First-principles data

Within r²SCAN+rVV10, the reaction [C4H9S]* + HfCl4 → Cl* + [C4H9S]HfCl3 at a full inhibitor layer of butanethiol (bound by BuSH → C4H9S* + ½ H2; 6.1 per nm²) on pristine Co(0001) (1.47 nm² periodic slab model) (remark: an inhibitor lifts off the surface, over an unknown barrier; an unconfirmed saddle) is found to have a partial charge of the reacting Co atom at the transition state from Bader analysis of 0.19 e, a partial charge of the reacting S atom at the transition state from Bader analysis of -0.54 e, a partial charge of the reacting Hf atom at the transition state from Bader analysis of 2.30 e and a partial charge of the reacting Cl atom at the transition state from Bader analysis of -0.65 e.
An Al atom (bonded to 5 O at 1.81 to 1.97 Å; 2.3 Å into the amorphous Al2O3 from the interface) in a stack of o-HfO2(100)/a-Al2O3 heterostructure was studied in HSE06 ΔSCF (remark: atoms' shifts narrowly missed their lab check; one small model of the interface; the frozen core made Al's shifts 12% off in test molecules), where its Al 2p core-electron binding energy shift (ΔCEBE), with the a-Al2O3 interior average set to zero equals 0.56 eV.
A free-standing 1.06 nm thick (100) film of TiN (Fm-3m) (5 atomic layers) was studied in PBEsol on rescaled r²SCAN geometries, where its g(E_F), electronic density of states per atom at the Fermi level equals 0.416 states/(eV atom).
Within PBEsol, Cu interstitial migration in cubic GaP (path: the lowest for long-range travel, charge +1) (remark: not checked against measurements) is found to have a migration energy of 0.47 eV, a migration volume (positive if pressure raises the barrier) of -0.7 Å3, a biaxial strain sensitivity of the activation energy for migration, (001) plane, tension positive of 4 meV/%, a (∂E_m/∂ε)_min over orientations, uniaxial stress along [110], tension positive of -2 meV/% and a max. dE_m/dε over orientations (uniaxial stress ∥ [110], tensile ε > 0) of 7 meV/%.
Within r²SCAN+rVV10//rev-vdW-DF2, the MeCp/Ir(111) adlayer (periodic surface cell of 1.03 square nanometres) (remark: not checked against measurements) is found to have an E_form per adsorbate (mean, 1.0 nm⁻², reference states CH4(g), H2(g)) of 4.54 eV, an E_form per adsorbate (mean, 1.9 nm⁻², reference states CH4(g), H2(g)) of 4.74 eV and an E_form per adsorbate (mean, 2.9 nm⁻², reference states CH4(g), H2(g)) of 5.07 eV.
Within CCSD(T)//PBE0-D3(BJ), the gas-phase reaction Ru(EtCp)Me(CO)2 + NH3 → RuMe(NH2)(CO)2 + EtCpH (remark: not checked against measurements; the saddle lies below the separated products; the barrier from the reactants' complex may be much higher) is found to have a ΔH^‡ at 298 K for one step, referenced to isolated reactants of 167.0 kJ mol⁻¹.
Ru(acac)3/Ru(10-11) (acac: acetylacetonate) was studied in rev-vdW-DF2 (remark: this method missed its lab check; close to its periodic image, so may depend on the cell's size), where its energy of adsorption (negative = exothermic) equals -5.55 eV and its formation energy referenced to solid Ru and gas-phase CH4, H2O and H2 equals 11.52 eV.
Within PBE0-D3(BJ), gaseous Ge(SiH3)Cl3 is found to have a dipole moment μ of 3.04 D, an E_HOMO of -8.70 eV, a theoretical E_LUMO − E_HOMO of 6.96 eV, a ZPE correction to the electronic energy of 76.6 kJ mol⁻¹, a S° at T = 298 K of 389 J/(mol K) and an ω of the strongest IR band (harmonic) of 842 1/cm.
Within r²SCAN with HSE06 band edges, an Y-on-Al substitution (YAl) in Al7BN8 (Cm, No. 8) (ordered compound, not a random alloy, Wyckoff site 4b, 4 × N at d_avg = 1.90 Å) (remark: the carriers may be the host's own; less sure for a partly filled d or f shell; the host's gap may be too narrow) is found to have an E(2+/0) - E_VBM of 1.22 eV and an E_CBM - E(2+/0) of 3.86 eV.
Within r²SCAN+rVV10//rev-vdW-DF2, SiF2CH3 dissociation into CH3 and SiF2 on the Si-terminated (011) surface of PtSi (lattice axes b < a < c) (remark: the same calculation in rev-vdW-DF2 missed its lab check) is found to have a barrier height from the adsorbed reactant to the transition state of 1.28 eV.
Within r²SCAN, an O atom (bonded to 3 Ga and 1 Zn; 2.66 Å from the defect) at interstitial H (charge -1; as H on metal; nearest metals Zn at 1.6 Å, Ga at 2.6 Å, Ga at 2.7 Å, Ga at 3.1 Å and Ga at 3.1 Å) in a-In–Ga–Zn–O with cation ratio In:Ga:Zn = 2:3:1 (remark: not checked against measurements; a learned potential made the glass; usually not the lowest form at this charge; without the cell's charged background, about 0.2 eV higher per unit of positive charge; with the core hole its sign may differ) is found to have an O 1s binding energy shift in the initial-state approximation, relative to the O mean in the pristine film of -0.13 eV and an initial-state ΔBE(O 1s) vs. the same atom without the defect of -0.51 eV.
The initial uptake of tetrakis(tert-butoxo)hafnium with no inhibitor on bare Mo(110) versus amorphous HfO2 with 6.7 OH per nm² (precursor at 10 Pa) was studied in transition-state theory on r²SCAN+rVV10 (no better than guessing on published processes) (remark: this method missed its lab check on sticking probabilities; first steps on ideal surfaces, not a film's selectivity; one patch of a glass that a learned potential made; this approach missed its lab check on selectivity; uptake on Mo(110) may be too high), where its log10 of the ratio of the uptake rate on Mo(110) to that on HfO2 at 150 °C equals 0.0, its log10 of the ratio of the uptake rate on Mo(110) to that on HfO2 at 250 °C equals 0.0 and its log10 of the ratio of the uptake rate on Mo(110) to that on HfO2 at 350 °C equals 0.0.